First-principles data

Task: estimate the HSE result for the (010) surface of monoclinic CuIn3 (P2_1/m, no. 11) (film thickness 11.8 Å).
Answer: computed band gap 0.00 eV

Task: estimate the PBEsol+D3(BJ) result for monoclinic LaAuS2 (C2/m, no. 12).
Answer: electron effective mass 0.42 m_e

Task: estimate the GGA-PBEsol result for a substitutional antimony impurity at the tellurium site (Sb_Te) in tetragonal Ga2S2Te (I4_1md, no. 109) (1 out of 8).
Answer: substitution energy 1.26 eV

Q: What does HSE give for the (11-20) surface of rhombohedral RbNaHg2Br6 (R-3, no. 148) (film thickness 3.6 Å) (remark: doubtful: the cells may differ in a second way, such as a distortion that only some of them made, so their differences needn't come from the stated change)?
A: The electron affinity is 3.05 eV.

Task: estimate the PBE0 result for tetragonal ZrRu2Sn (P4/mmm, no. 123).
Answer: computed widest gap near the Fermi level 0.471 eV and computed gap between filled and empty levels 0.471 eV

Task: estimate the r²SCAN result for Zn substituting for Ga in D03 Fe3Ga (Fm-3m) (1 in 8).
Answer: substitution energy 0.43 eV

Task: estimate the r²SCAN+D4 result for Rb substituting for Ba in BaZnP2O7 (P-1) (1 in 4) (remark: doubtful: it includes the strain energy of another functional's geometry).
Answer: substitution energy 5.87 eV

Q: What does r²SCAN+rVV10 give for a neutral Sn interstitial in SnSi8C (P1) (30-atom cell, from the pure elements)?
A: The formation energy is 2.37 eV.

Q: What does optPBE-vdW give for tetragonal LaY4Cu5 (P4/mmm, no. 123)?
A: The density of states within about 0.4 eV of the Fermi level is 0.799 states/eV per atom.

Q: What does r²SCAN give for a substitutional indium impurity at the palladium site (In_Pd) in Cu3Au-type PdCu3 (1 out of 8)?
A: The substitution energy is 0.21 eV.

Task: estimate the HSE result for the (11-20) surface of rhombohedral FePt2Au (R-3m, no. 166) (film thickness 4.1 Å).
Answer: work function 4.66 eV

Task: estimate the r²SCAN result for the (10-10) surface of hexagonal Zr2Ge (P-62m, no. 189) (film thickness 6.4 Å).
Answer: surface energy 2.03 J/m2

Task: estimate the HSE result for tetragonal SrPbBaBN3 (I4/mmm, no. 139).
Answer: onset of strong absorption (10 per μm) 2.279 eV, reflectance at 589 nm 28.67 %, refractive index at 589 nm 3.292, extinction coefficient at 589 nm 0.199, refractive index at 193 nm 1.792 and extinction coefficient at 193 nm 1.061

Q: What does r²SCAN+SOC give for the (010) surface of orthorhombic Pt6Cu5Al (Cmmm, no. 65) (film thickness 17.6 Å)?
A: The computed band gap is 0.00 eV.

Q: What does HSE give for the (100) surface of tetragonal Cd4ZnSeTe4 (I-4m2, no. 119) (film thickness 6.7 Å)?
A: The computed band gap is 2.06 eV.

Task: estimate the r²SCAN result for tetragonal TaNb2W5 (I4/mmm, no. 139).
Answer: lattice constant a 4.540 Å and lattice constant c 12.85 Å